Relaxed structures from a DFT study of Zr on Al's site next to interstitial N in AlN (P63mc)

They can include metastable forms and reference structures, such as a clean host or a free molecule. Learned potentials proposed many of the starting structures, and made any amorphous part.

A periodic cell (Al149N151Zr, charge +1, net moment 1 μB), relaxed in DD-r2SCAN (23.6% exact exchange):
301
Lattice="15.468 0 0 -7.734 13.3956 0 0 0 14.8518" pbc="T T T"
Al -0.001 1.787 0.002
Al 3.093 1.786 0
Al 6.186 1.787 0.002
Al 9.267 1.863 0.006
Al 12.387 1.862 0
Al 1.548 4.456 0
Al 4.637 4.456 0
Al 7.721 4.485 -0.001
Al -0.012 7.117 0
Al 3.093 7.124 -0.001
Al 6.196 7.119 0
Al 1.499 9.739 0.007
Al 4.686 9.746 0.008
Al -6.169 12.504 0.002
Al -3.113 12.504 0.002
Al -0.073 12.495 0.002
Al 6.256 12.493 -0.001
N 2.954 13.138 1.672
N 3.118 11.825 1.786
N -0.011 1.774 1.894
N 3.091 1.779 1.891
N 6.192 1.776 1.894
N 9.229 1.912 1.902
N 12.401 1.877 1.9
N 1.546 4.448 1.89
N 4.637 4.449 1.89
N -1.529 4.485 1.89
N 7.708 4.496 1.889
N 10.826 4.492 1.897
N -0.011 7.108 1.891
N 3.092 7.109 1.889
N 6.194 7.11 1.89
N -3.092 7.151 1.892
N 9.277 7.152 1.892
N 1.494 9.699 1.892
N 4.692 9.697 1.894
N -4.641 9.828 1.89
N -1.55 9.818 1.893
N 7.735 9.819 1.894
N -6.188 12.503 1.893
N -3.095 12.502 1.893
N 0.017 12.483 1.896
N 6.165 12.486 1.895
Al 1.544 0.892 2.477
Al 4.639 0.892 2.477
Al 7.748 0.902 2.483
Al 13.903 0.897 2.486
Al -0.001 3.566 2.476
Al 3.092 3.562 2.476
Al 6.184 3.568 2.476
Al 12.399 3.647 2.488
Al 9.246 3.663 2.491
Al 1.541 6.229 2.476
Al 4.643 6.23 2.476
Al -1.552 6.252 2.483
Al 7.735 6.258 2.484
Al 10.827 6.275 2.479
Al -3.101 8.934 2.477
Al -0.044 8.866 2.491
Al 3.093 8.88 2.48
Al 6.229 8.865 2.491
Al 9.287 8.934 2.477
Al 1.425 11.429 2.53
Al 4.774 11.421 2.541
Al -4.641 11.61 2.48
Al -1.563 11.604 2.481
Al 7.748 11.605 2.48
Al 10.808 1.254 2.6
N 1.544 0.892 4.366
N 4.641 0.892 4.366
N 7.743 0.893 4.376
N 10.826 0.933 4.418
N 13.911 0.893 4.377
N -0.004 3.57 4.367
N 3.092 3.567 4.367
N 6.189 3.571 4.367
N 9.279 3.59 4.382
N 12.373 3.586 4.378
N 1.544 6.245 4.367
N 4.642 6.245 4.367
N -1.551 6.254 4.372
N 7.736 6.256 4.373
N 10.827 6.262 4.369
N -3.095 8.934 4.367
N -0.006 8.922 4.379
N 3.093 8.924 4.373
N 6.192 8.923 4.38
N 9.281 8.935 4.367
N -4.641 11.611 4.368
N -1.543 11.61 4.369
N 1.545 11.599 4.375
N 4.647 11.598 4.385
N 7.73 11.61 4.369
Al 0.002 1.786 4.951
Al 3.093 1.784 4.952
Al 6.184 1.787 4.95
Al 9.26 1.811 4.994
Al 12.392 1.809 4.993
Al -1.541 4.472 4.96
Al 1.547 4.459 4.952
Al 4.638 4.459 4.952
Al 7.725 4.475 4.962
Al 10.827 4.483 4.963
Al -0.001 7.135 4.96
Al 3.093 7.13 4.952
Al 6.186 7.135 4.961
Al -3.095 7.15 4.956
Al 9.28 7.151 4.957
Al -4.641 9.826 4.954
Al -1.552 9.822 4.957
Al 1.546 9.803 4.975
Al 4.641 9.801 4.978
Al 7.738 9.822 4.957
Al -6.186 12.504 4.952
Al -3.095 12.504 4.952
Al -0.004 12.506 4.966
Al 3.094 12.509 4.953
Al 6.193 12.506 4.971
N 0.001 1.786 6.839
N 3.093 1.784 6.841
N 6.185 1.786 6.839
N -1.544 4.467 6.846
N 1.547 4.462 6.841
N 4.639 4.462 6.841
N 7.729 4.468 6.847
N 10.827 4.472 6.847
N -3.094 7.147 6.844
N 0.001 7.141 6.846
N 3.093 7.139 6.84
N 6.184 7.141 6.847
N 9.279 7.147 6.844
N -4.641 9.825 6.842
N -1.549 9.824 6.843
N 7.735 9.824 6.843
N -6.188 12.503 6.84
N -3.094 12.503 6.84
N 3.093 12.506 6.846
N 9.278 1.792 6.871
N 12.375 1.792 6.871
N 1.547 9.824 6.858
N 4.639 9.824 6.861
N 0.004 12.501 6.854
N 6.183 12.501 6.857
Al 1.548 0.893 7.426
Al 4.638 0.893 7.426
Al 7.724 0.896 7.43
Al 10.827 0.893 7.446
Al 13.93 0.896 7.432
Al 0.002 3.571 7.428
Al 3.093 3.569 7.427
Al 6.184 3.571 7.428
Al 9.279 3.587 7.433
Al 12.375 3.586 7.433
Al 1.547 6.245 7.428
Al 4.639 6.245 7.428
Al -1.548 6.253 7.428
Al 7.734 6.254 7.429
Al 10.827 6.259 7.431
Al -3.096 8.932 7.429
Al -0.008 8.925 7.426
Al 3.093 8.918 7.429
Al 6.194 8.926 7.428
Al 9.282 8.932 7.429
Al -4.641 11.61 7.425
Al -1.552 11.607 7.425
Al 1.55 11.611 7.444
Al 4.636 11.611 7.444
Al 7.739 11.607 7.427
N 1.547 0.893 9.316
N 4.639 0.893 9.316
N 7.724 0.896 9.312
N 13.93 0.896 9.312
N 0 3.571 9.317
N 3.093 3.57 9.317
N 6.185 3.571 9.317
N 9.28 3.583 9.315
N 12.374 3.583 9.315
N 1.546 6.247 9.316
N 4.639 6.247 9.316
N -1.549 6.252 9.315
N 7.735 6.253 9.315
N 10.827 6.256 9.318
N -3.096 8.931 9.317
N -0.007 8.926 9.312
N 3.093 8.919 9.312
N 6.193 8.926 9.313
N 9.282 8.932 9.317
N -4.641 11.609 9.313
N -1.553 11.606 9.311
N 7.74 11.606 9.313
N 10.827 0.885 9.351
N 1.552 11.612 9.351
N 4.633 11.612 9.351
Al 0.006 1.789 9.904
Al 3.093 1.785 9.901
Al 6.18 1.789 9.904
Al 9.262 1.801 9.882
Al 12.391 1.801 9.882
Al -1.543 4.469 9.899
Al 1.547 4.462 9.902
Al 4.638 4.462 9.902
Al 7.729 4.47 9.899
Al 10.827 4.473 9.901
Al -3.095 7.146 9.9
Al -0.002 7.138 9.896
Al 3.093 7.133 9.902
Al 6.187 7.138 9.897
Al 9.28 7.146 9.901
Al -4.641 9.825 9.9
Al -1.551 9.822 9.898
Al 1.543 9.8 9.883
Al 4.642 9.801 9.884
Al 7.737 9.822 9.899
Al -6.183 12.504 9.898
Al -3.099 12.503 9.898
Al -0.02 12.51 9.885
Al 3.093 12.502 9.945
Al 6.206 12.51 9.886
N 0.004 1.787 11.796
N 3.093 1.785 11.792
N 6.183 1.787 11.796
N 9.252 1.81 11.761
N 12.402 1.811 11.76
N -1.539 4.471 11.786
N 1.548 4.46 11.792
N 4.638 4.461 11.792
N 7.725 4.471 11.786
N 10.827 4.47 11.79
N -3.094 7.146 11.79
N -0.001 7.132 11.784
N 3.093 7.134 11.794
N 6.186 7.133 11.784
N 9.28 7.146 11.79
N -4.641 9.825 11.791
N -1.549 9.823 11.79
N 1.54 9.786 11.766
N 4.645 9.788 11.767
N 7.734 9.823 11.791
N -6.18 12.505 11.788
N -3.102 12.505 11.787
N -0.033 12.514 11.768
N 6.218 12.514 11.769
N 3.092 12.498 11.93
Al 10.828 0.997 12.301
Al 1.458 11.556 12.297
Al 4.726 11.557 12.303
Al 1.549 0.893 12.376
Al 4.637 0.893 12.376
Al 7.729 0.9 12.371
Al 13.925 0.899 12.37
Al 0.001 3.574 12.376
Al 3.093 3.569 12.375
Al 6.185 3.574 12.376
Al 9.271 3.594 12.37
Al 12.382 3.594 12.37
Al 1.544 6.243 12.374
Al 4.642 6.243 12.374
Al -1.549 6.251 12.371
Al 7.735 6.252 12.371
Al 10.827 6.258 12.375
Al -3.098 8.929 12.375
Al -0.016 8.907 12.369
Al 3.093 8.915 12.368
Al 6.2 8.908 12.369
Al 9.283 8.929 12.375
Al -4.641 11.609 12.374
Al -1.57 11.607 12.373
Al 7.755 11.607 12.373
N 10.829 1.12 14.155
N 1.35 11.489 14.182
N 4.833 11.494 14.184
N 1.544 0.893 14.27
N 4.641 0.893 14.27
N 7.751 0.888 14.276
N 13.904 0.888 14.275
N -0.002 3.569 14.269
N 3.093 3.567 14.266
N 6.187 3.57 14.269
N 9.264 3.624 14.258
N 12.389 3.623 14.26
N 1.544 6.243 14.267
N 4.641 6.243 14.267
N -1.553 6.253 14.26
N 7.738 6.255 14.259
N 10.826 6.266 14.265
N -3.101 8.929 14.265
N -0.034 8.886 14.256
N 3.093 8.93 14.269
N 6.218 8.888 14.256
N 9.287 8.93 14.265
N -4.641 11.609 14.265
N -1.59 11.603 14.266
N 7.776 11.603 14.266
Zr 3.081 12.47 14.581
Al 10.825 4.489 14.847
Al -3.095 7.148 14.849
Al 9.28 7.148 14.849
Al -4.641 9.824 14.849
Al -1.56 9.812 14.848
Al 7.744 9.812 14.848
Al -1.536 4.484 14.85

A periodic cell (Al149N151Zr), relaxed in DD-r2SCAN (23.6% exact exchange):
301
Lattice="15.468 0 0 -7.734 13.3956 0 0 0 14.8518" pbc="T T T"
Al 0.002 1.788 0.006
Al 3.092 1.789 0.002
Al 6.183 1.788 0.003
Al 9.257 1.857 -0.001
Al 12.395 1.857 0.021
Al -1.536 4.483 0.002
Al 1.549 4.463 0.003
Al 4.637 4.465 0.002
Al 7.721 4.483 0.002
Al -0.01 7.125 0.002
Al 3.092 7.141 0.007
Al 6.197 7.128 0.005
Al 1.496 9.769 0.021
Al 4.688 9.755 0.025
Al 7.749 9.814 -0.001
Al -6.168 12.501 0.005
Al -3.116 12.504 0.002
Al -0.074 12.487 -0.001
Al 6.27 12.495 0.025
N 2.927 11.754 1.785
N 3.657 13.02 1.785
N 0.008 1.785 1.894
N 3.097 1.787 1.892
N 6.192 1.783 1.895
N 9.269 1.825 1.894
N 12.449 1.932 1.899
N -1.521 4.497 1.891
N 1.552 4.461 1.892
N 4.641 4.461 1.892
N 7.726 4.471 1.892
N 10.826 4.483 1.896
N -3.095 7.144 1.894
N -0.016 7.105 1.891
N 3.098 7.137 1.894
N 6.204 7.116 1.894
N 9.283 7.141 1.891
N 1.457 9.685 1.899
N 4.722 9.74 1.896
N -4.637 9.823 1.891
N -1.563 9.815 1.896
N 7.764 9.805 1.892
N -6.155 12.501 1.894
N -3.103 12.506 1.892
N -0.039 12.493 1.894
N 6.299 12.473 1.896
Al 4.699 11.575 2.449
Al 1.55 0.89 2.475
Al 4.64 0.894 2.477
Al 7.74 0.889 2.484
Al 13.914 0.879 2.465
Al 10.883 1.145 2.539
Al 0.003 3.571 2.475
Al 3.095 3.571 2.476
Al 6.185 3.571 2.477
Al 9.268 3.609 2.484
Al 12.408 3.655 2.495
Al 1.549 6.248 2.475
Al 4.644 6.249 2.475
Al 7.741 6.247 2.483
Al -1.55 6.253 2.486
Al 10.826 6.262 2.479
Al -3.104 8.926 2.479
Al -0.055 8.858 2.495
Al 3.101 8.943 2.465
Al 6.233 8.893 2.489
Al 9.295 8.921 2.479
Al 1.356 11.434 2.539
Al -4.633 11.605 2.483
Al -1.585 11.601 2.483
Al 7.789 11.587 2.489
N 1.548 0.891 4.367
N 4.639 0.893 4.368
N 7.732 0.893 4.377
N 10.818 0.93 4.395
N 13.914 0.892 4.366
N -0.001 3.573 4.368
N 3.094 3.572 4.367
N 6.186 3.573 4.368
N 9.278 3.581 4.374
N 12.376 3.592 4.386
N -1.551 6.253 4.377
N 1.545 6.251 4.368
N 4.642 6.251 4.367
N 7.737 6.251 4.373
N 10.826 6.256 4.371
N -3.098 8.928 4.371
N -0.017 8.918 4.386
N 3.09 8.936 4.366
N 6.2 8.923 4.381
N 9.287 8.926 4.37
N -4.639 11.606 4.373
N -1.557 11.607 4.374
N 1.51 11.598 4.395
N 4.64 11.609 4.351
N 7.747 11.601 4.381
Al -0.002 1.784 4.942
Al 1.547 4.464 4.95
Al 3.094 7.146 4.942
Al 4.643 9.826 4.939
Al 3.088 12.505 4.921
Al 6.186 12.498 4.939
Al 3.091 1.787 4.951
Al 6.181 1.789 4.951
Al 9.267 1.8 4.975
Al 12.385 1.8 4.969
Al -1.54 4.471 4.963
Al 4.638 4.466 4.95
Al 7.728 4.469 4.957
Al 10.825 4.475 4.961
Al -3.096 7.145 4.958
Al -0.002 7.135 4.963
Al 6.188 7.14 4.956
Al 9.281 7.145 4.957
Al -4.641 9.822 4.957
Al -1.557 9.82 4.961
Al 1.539 9.806 4.969
Al 7.742 9.818 4.959
Al -6.184 12.503 4.956
Al -3.1 12.505 4.957
Al -0.019 12.507 4.975
N 0 1.787 6.835
N 3.092 1.787 6.841
N 6.181 1.789 6.841
N -1.544 4.467 6.849
N 1.547 4.465 6.841
N 4.638 4.465 6.841
N 7.729 4.466 6.845
N 10.824 4.469 6.847
N -3.095 7.145 6.847
N 0 7.14 6.849
N 3.093 7.143 6.835
N 6.185 7.141 6.844
N 9.28 7.144 6.846
N -4.642 9.824 6.846
N -1.553 9.824 6.847
N 4.64 9.827 6.839
N 7.737 9.821 6.846
N -6.186 12.505 6.844
N -3.097 12.505 6.845
N 3.088 12.505 6.829
N 6.183 12.501 6.839
N 9.275 1.79 6.86
N 12.373 1.789 6.856
N 1.543 9.822 6.856
N -0.007 12.505 6.86
Al 1.545 0.895 7.424
Al 4.636 0.895 7.427
Al 7.724 0.898 7.43
Al 10.825 0.889 7.43
Al 13.925 0.893 7.418
Al 0.002 3.571 7.426
Al 3.092 3.572 7.426
Al 6.182 3.574 7.427
Al 9.277 3.58 7.43
Al 12.374 3.579 7.427
Al 1.549 6.249 7.426
Al -1.548 6.252 7.43
Al 4.637 6.251 7.424
Al 7.732 6.253 7.427
Al 10.826 6.254 7.431
Al -3.098 8.93 7.431
Al -0.007 8.927 7.427
Al 3.096 8.926 7.418
Al 6.187 8.93 7.418
Al 9.281 8.93 7.429
Al -4.643 11.61 7.427
Al -1.556 11.608 7.43
Al 1.548 11.613 7.43
Al 4.633 11.613 7.423
Al 7.734 11.609 7.418
N 1.546 0.895 9.314
N 4.637 0.895 9.317
N 7.724 0.898 9.313
N 10.825 0.887 9.336
N 13.927 0.896 9.305
N 0.001 3.572 9.316
N 3.092 3.572 9.316
N 6.183 3.573 9.317
N 9.278 3.58 9.315
N 12.373 3.579 9.312
N 1.547 6.25 9.316
N -1.549 6.252 9.317
N 4.638 6.25 9.314
N 7.733 6.252 9.315
N 10.826 6.254 9.318
N -3.097 8.93 9.318
N -0.007 8.927 9.312
N 3.093 8.923 9.305
N 6.189 8.928 9.307
N 9.281 8.93 9.317
N -4.642 11.609 9.315
N -1.556 11.607 9.315
N 1.55 11.614 9.336
N 4.632 11.614 9.333
N 7.737 11.608 9.307
Al 0.002 1.788 9.901
Al 3.091 1.787 9.902
Al 6.18 1.79 9.904
Al 9.267 1.796 9.885
Al 12.386 1.794 9.883
Al -1.545 4.467 9.897
Al 1.546 4.465 9.901
Al 4.637 4.466 9.902
Al 7.729 4.469 9.899
Al 10.826 4.469 9.9
Al -3.095 7.145 9.901
Al -0.001 7.141 9.897
Al 3.093 7.141 9.902
Al 6.186 7.142 9.895
Al 9.279 7.145 9.901
Al -4.642 9.824 9.901
Al -1.551 9.822 9.9
Al 1.545 9.809 9.883
Al 4.64 9.81 9.883
Al 7.734 9.823 9.894
Al -6.187 12.504 9.895
Al -3.1 12.504 9.899
Al -0.016 12.509 9.885
Al 3.092 12.503 9.935
Al 6.199 12.509 9.883
N 0.001 1.787 11.794
N 3.091 1.788 11.792
N 6.18 1.789 11.795
N 9.256 1.806 11.767
N 12.395 1.804 11.765
N -1.54 4.469 11.784
N 1.547 4.464 11.792
N 4.637 4.466 11.792
N 7.725 4.47 11.787
N 10.826 4.468 11.789
N -3.095 7.144 11.789
N -0.001 7.136 11.784
N 3.093 7.142 11.794
N 6.186 7.137 11.783
N 9.279 7.144 11.789
N -4.641 9.824 11.789
N -1.55 9.823 11.789
N 1.541 9.796 11.765
N 4.644 9.797 11.767
N 7.735 9.822 11.784
N -6.182 12.506 11.783
N -3.103 12.507 11.787
N -0.03 12.513 11.767
N 6.211 12.511 11.767
N 3.093 12.502 11.897
Al 10.825 0.975 12.324
Al 1.474 11.57 12.324
Al 4.708 11.57 12.319
Al 1.547 0.893 12.377
Al 4.635 0.894 12.377
Al 7.727 0.896 12.371
Al 13.923 0.896 12.376
Al 0.001 3.574 12.377
Al 3.092 3.573 12.377
Al 6.183 3.576 12.377
Al 9.272 3.59 12.372
Al 12.382 3.588 12.372
Al 1.545 6.249 12.377
Al -1.548 6.251 12.372
Al 4.64 6.251 12.377
Al 7.733 6.253 12.373
Al 10.827 6.255 12.376
Al -3.097 8.929 12.376
Al -0.01 8.915 12.372
Al 3.092 8.927 12.376
Al 6.197 8.916 12.37
Al 9.282 8.929 12.374
Al -4.643 11.609 12.373
Al -1.567 11.608 12.372
Al 7.751 11.607 12.37
N 10.821 1.115 14.185
N 1.351 11.504 14.185
N 4.825 11.503 14.196
N 1.547 0.892 14.269
N 4.638 0.894 14.269
N 7.739 0.889 14.273
N 13.911 0.889 14.275
N 0.002 3.573 14.268
N 3.093 3.572 14.267
N 6.185 3.573 14.269
N 9.263 3.62 14.262
N 12.391 3.62 14.255
N 1.547 6.249 14.268
N -1.551 6.253 14.258
N 4.641 6.25 14.269
N 7.737 6.253 14.261
N 10.827 6.26 14.264
N -3.102 8.925 14.264
N -0.034 8.891 14.255
N 3.091 8.94 14.275
N 6.22 8.893 14.255
N 9.29 8.925 14.262
N -4.641 11.605 14.261
N -1.598 11.6 14.262
N 7.782 11.599 14.255
Zr 3.118 12.488 14.716
Al 10.831 4.481 14.849
Al -3.094 7.144 14.85
Al 9.282 7.145 14.849
Al -4.641 9.822 14.849
Al -1.56 9.812 14.849

A periodic cell (Al149N151Zr, charge -2), relaxed in DD-r2SCAN (23.6% exact exchange):
301
Lattice="15.468 0 0 -7.734 13.3956 0 0 0 14.8518" pbc="T T T"
Al 0.029 1.789 0.006
Al 3.048 1.795 0.007
Al -1.525 4.498 0.009
Al 1.542 4.467 0.009
Al 4.609 4.499 0.007
Al -0.018 7.108 0.009
Al 3.105 7.116 0.006
Al 6.2 7.12 0
Al -6.161 12.503 0
Al 5.997 1.895 0.075
Al 12.541 1.898 0.069
Al 1.532 9.622 0.069
N 9.281 1.772 1.847
N 0.012 12.509 1.847
N 0.01 1.79 1.902
N 3.069 1.795 1.903
N -1.535 4.476 1.904
N 1.542 4.467 1.903
N 4.62 4.481 1.903
N 7.725 4.461 1.888
N 10.831 4.459 1.885
N -3.092 7.142 1.892
N -0.004 7.128 1.904
N 3.095 7.132 1.903
N 6.188 7.138 1.896
N 9.282 7.142 1.889
N -4.638 9.823 1.889
N -1.54 9.823 1.885
N 4.647 9.814 1.892
N 7.74 9.819 1.891
N -6.182 12.505 1.896
N -3.095 12.512 1.888
N 6.198 12.5 1.891
N 6.109 1.83 1.962
N 12.432 1.816 1.953
N 1.549 9.757 1.954
N 3.095 12.501 1.972
Al 7.711 0.906 2.387
Al 9.276 3.546 2.432
Al -1.527 11.626 2.432
Al 1.544 0.892 2.488
Al 4.61 0.894 2.496
Al 10.833 0.928 2.451
Al 13.942 0.889 2.5
Al 0 3.573 2.488
Al 3.087 3.576 2.488
Al 6.17 3.597 2.496
Al 12.383 3.593 2.494
Al 1.545 6.249 2.488
Al 7.739 6.242 2.468
Al 10.827 6.243 2.463
Al -1.549 6.252 2.488
Al 4.639 6.253 2.488
Al -3.087 8.934 2.463
Al -0.014 8.912 2.494
Al 3.107 8.913 2.5
Al 6.196 8.924 2.475
Al 9.288 8.926 2.47
Al -4.631 11.609 2.468
Al 1.519 11.587 2.451
Al 4.655 11.601 2.488
Al 7.743 11.604 2.475
N 7.725 0.898 4.324
N 9.279 3.574 4.341
N -1.55 11.61 4.341
N 1.543 0.892 4.377
N 4.619 0.889 4.379
N 10.832 0.904 4.353
N 13.932 0.886 4.384
N -0.001 3.572 4.379
N 3.089 3.574 4.379
N 6.179 3.591 4.379
N 12.378 3.584 4.379
N -1.548 6.251 4.377
N 1.546 6.251 4.379
N 4.639 6.254 4.378
N 7.736 6.254 4.361
N 10.827 6.252 4.358
N -3.095 8.929 4.358
N -0.01 8.92 4.379
N 3.105 8.924 4.385
N 6.192 8.927 4.367
N 9.283 8.928 4.362
N -4.642 11.606 4.361
N 1.538 11.599 4.353
N 4.654 11.601 4.373
N 7.739 11.606 4.367
Al 6.185 1.787 4.919
Al 9.272 1.783 4.916
Al 12.373 1.788 4.941
Al 7.737 4.465 4.94
Al 10.821 4.464 4.939
Al -3.097 7.146 4.949
Al 9.282 7.142 4.944
Al -4.638 9.822 4.944
Al -1.55 9.829 4.939
Al 1.544 9.822 4.941
Al 7.739 9.82 4.949
Al -3.092 12.499 4.94
Al -0.003 12.511 4.916
Al 3.088 12.505 4.915
Al 0.001 1.786 4.965
Al 3.088 1.787 4.964
Al -1.548 4.468 4.964
Al 1.544 4.466 4.962
Al 4.636 4.469 4.964
Al -0.003 7.143 4.964
Al 3.094 7.143 4.965
Al 6.191 7.142 4.952
Al 4.646 9.82 4.961
Al -6.184 12.5 4.952
Al 6.193 12.498 4.96
N 3.088 1.788 6.85
N 6.18 1.789 6.812
N 9.278 1.789 6.81
N 12.374 1.787 6.83
N 1.544 4.466 6.85
N 4.635 4.468 6.85
N 7.73 4.469 6.827
N 10.828 4.469 6.827
N -3.096 7.145 6.839
N 6.187 7.143 6.841
N 9.281 7.144 6.835
N -4.641 9.822 6.835
N -1.55 9.821 6.827
N 1.546 9.822 6.83
N 4.643 9.819 6.845
N 7.737 9.821 6.838
N -6.187 12.502 6.841
N -3.099 12.503 6.827
N -0.004 12.502 6.81
N 3.096 12.5 6.811
N 6.191 12.501 6.845
N 0 1.787 6.851
N -1.547 4.466 6.85
N -0.002 7.143 6.85
N 3.092 7.143 6.851
Al 1.545 0.892 7.434
Al 4.646 0.895 7.42
Al 7.728 0.896 7.396
Al 10.822 0.889 7.41
Al 13.913 0.896 7.429
Al -0.003 3.573 7.436
Al 3.091 3.573 7.436
Al 6.188 3.566 7.42
Al 9.279 3.573 7.404
Al 12.368 3.568 7.425
Al 7.735 6.248 7.424
Al 10.827 6.248 7.424
Al -1.55 6.253 7.433
Al 1.544 6.252 7.436
Al 4.64 6.252 7.434
Al -3.092 8.932 7.424
Al 0 8.937 7.425
Al 3.087 8.935 7.429
Al 6.19 8.928 7.427
Al 9.283 8.928 7.425
Al -4.637 11.61 7.423
Al -1.549 11.61 7.404
Al 1.547 11.616 7.409
Al 4.635 11.612 7.421
Al 7.736 11.607 7.427
N 1.543 0.893 9.321
N 4.642 0.896 9.308
N 7.726 0.897 9.266
N 10.821 0.886 9.291
N 13.914 0.897 9.313
N -0.002 3.573 9.321
N 3.089 3.574 9.32
N 6.185 3.569 9.308
N 9.278 3.593 9.277
N 12.369 3.569 9.312
N -1.549 6.252 9.32
N 1.544 6.252 9.321
N 4.638 6.253 9.321
N 7.734 6.253 9.31
N 10.828 6.253 9.312
N -3.095 8.928 9.312
N 0 8.936 9.311
N 3.086 8.933 9.313
N 6.194 8.925 9.311
N 9.283 8.928 9.315
N -4.643 11.608 9.31
N -1.567 11.6 9.276
N 1.549 11.618 9.29
N 4.65 11.603 9.305
N 7.741 11.605 9.311
Al -0.009 1.786 9.908
Al 3.098 1.785 9.905
Al 6.204 1.776 9.927
Al 9.267 1.797 9.869
Al 12.349 1.776 9.925
Al -1.556 4.461 9.905
Al 1.543 4.466 9.91
Al 4.643 4.46 9.905
Al 7.732 4.46 9.896
Al 10.822 4.46 9.9
Al -3.096 7.145 9.905
Al 6.189 7.14 9.903
Al 9.281 7.14 9.902
Al -0.001 7.153 9.905
Al 3.089 7.151 9.908
Al -4.637 9.825 9.902
Al -1.546 9.83 9.9
Al 1.542 9.849 9.925
Al 4.639 9.815 9.89
Al 7.736 9.822 9.902
Al -6.184 12.502 9.903
Al -3.091 12.506 9.896
Al -0.017 12.508 9.869
Al 3.096 12.5 9.919
Al 6.193 12.507 9.89
N 9.252 1.875 11.696
N -0.092 12.482 11.696
N -0.007 1.788 11.794
N 3.087 1.791 11.789
N 6.195 1.781 11.799
N 12.347 1.777 11.796
N -1.549 4.464 11.79
N 1.541 4.468 11.797
N 4.632 4.467 11.789
N 7.716 4.481 11.782
N 10.832 4.478 11.788
N -3.096 7.145 11.794
N -0.001 7.146 11.789
N 3.088 7.148 11.794
N 6.19 7.137 11.79
N 9.281 7.143 11.792
N -4.64 9.823 11.792
N -1.556 9.812 11.787
N 4.656 9.786 11.772
N 7.74 9.819 11.793
N 1.54 9.851 11.796
N -6.18 12.503 11.79
N -3.117 12.509 11.782
N 3.166 12.46 11.788
N 6.227 12.507 11.772
Al 4.699 11.575 12.311
Al 1.544 0.895 12.372
Al 4.655 0.903 12.384
Al 13.892 0.898 12.378
Al -0.007 3.572 12.379
Al 3.091 3.573 12.377
Al 6.185 3.553 12.384
Al 9.269 3.584 12.355
Al 12.365 3.553 12.383
Al 7.732 6.245 12.379
Al 10.83 6.247 12.381
Al -1.547 6.251 12.373
Al 1.543 6.256 12.378
Al 4.636 6.252 12.372
Al -3.089 8.93 12.381
Al 0.012 8.947 12.383
Al 6.196 8.915 12.376
Al 9.287 8.926 12.378
Al 3.074 8.952 12.378
Al -4.636 11.613 12.38
Al -1.563 11.613 12.355
Al 7.751 11.609 12.376
Al 7.822 0.841 12.514
Al 10.678 0.886 12.474
Al 1.478 11.742 12.473
N 9.242 0.022 13.539
N 9.265 3.563 14.242
N 4.804 11.514 14.194
N -1.547 11.627 14.242
N 1.54 0.888 14.265
N 4.546 0.911 14.273
N 13.988 0.892 14.277
N 11.066 1.163 14.346
N 0.006 3.577 14.277
N 3.076 3.582 14.275
N 6.124 3.644 14.273
N 12.431 3.643 14.273
N 1.546 6.243 14.277
N 7.742 6.239 14.27
N 10.83 6.243 14.271
N -1.55 6.252 14.263
N 4.64 6.259 14.265
N -0.034 8.845 14.273
N -3.087 8.931 14.271
N 3.128 8.872 14.277
N 6.222 8.894 14.268
N 9.296 8.921 14.268
N 1.432 11.267 14.346
N -4.627 11.608 14.27
N 7.782 11.597 14.268
N 7.427 1.069 14.411
Al 9.228 1.671 14.718
Zr 3.031 12.538 14.699
Al 0.073 12.605 14.718
Al 7.725 4.434 14.839
Al 10.821 4.43 14.834
Al -3.093 7.143 14.848
Al 9.286 7.131 14.846
Al -4.627 9.825 14.846
Al -1.52 9.845 14.834
Al 4.674 9.772 14.844
Al 7.751 9.813 14.847
Al -3.072 12.525 14.839
Al 6.248 12.498 14.844
